Computed values

Q: What does DD-PBE0 on HSE06 geometries give for an interstitial Ti atom (Ti_i) in beta-Si3N4 (charge 0, spin 1, about Ci symmetry, nucleus: Si with 4 N at 1.72 to 1.76 Å, 2.8 Å from the atom with the most spin, mean of 2 alike) (remark: this charge is never the stable one; the isotropic part lacks core polarization)?
A: The A_iso(²⁹Si) is 3.93 MHz and the ²⁹Si anisotropic HFCC A_aniso (A∥ = A_iso + 2A_aniso) is -1.10 MHz.

Q: What does PBEsol on HSE06 geometries give for a Ga dopant on a Si site (Ga_Si) in alpha-quartz SiO2 (charge 0, spin 1/2, about C1 symmetry, nucleus: Si with 4 O at 1.60 to 1.63 Å, 3.53 Å from the atom with the most spin) (remark: HSE06, which gave the structure, may spread the hole too far; the isotropic part lacks core polarization)?
A: The A_iso(²⁹Si) is 3.23 MHz and the ²⁹Si anisotropic HFCC A_aniso (A∥ = A_iso + 2A_aniso) is -0.39 MHz.

Q: What does PBEsol on HSE06 geometries give for an interstitial O atom next to a substitutional N impurity (O_i–N_Si) in Si-I (charge 0, spin 1/2, about C1 symmetry, nucleus: Si with 4 Si at 2.35 to 2.36 Å, 3.72 Å from the atom with the most spin) (remark: the isotropic part lacks core polarization)?
A: The A_iso(²⁹Si) is -27.0 MHz and the ²⁹Si anisotropic HFCC A_aniso (A∥ = A_iso + 2A_aniso) is -3.94 MHz.

Task: estimate the DD-PBE0 on HSE06 geometries result for a P dopant on a Si site next to a F dopant on a C site (P_Si–F_C) in 4H-SiC (4H polytype, charge +1, spin 1/2, on the hexagonal site of Si and the quasi-cubic site of C, about C1 symmetry, nucleus: Si with 4 C at 1.88 to 1.90 Å, 2.96 Å from the atom with the most spin) (remark: the isotropic part lacks core polarization).
Answer: A_iso(²⁹Si) -23.3 MHz and ²⁹Si anisotropic HFCC A_aniso (A∥ = A_iso + 2A_aniso) -1.91 MHz